Computed values

TaMo6 (Fmmm); HSEsol; volume per atom 15.5 A^3/atom
Li2CaY3S6 (C2/m); GGA-PBEsol; E_f -2.01 eV atom⁻¹
Cr2TaHfC4 (P2/m); HSE (remark: not the ground state); magnetic moment 0.61 μB/atom
Sc2VAsO8 (I-4), +2% uniaxial strain along [001]; GGA-PBEsol; strain energy 2.066 meV atom⁻¹; uniaxial normal stress (compression negative) 3.451 GPa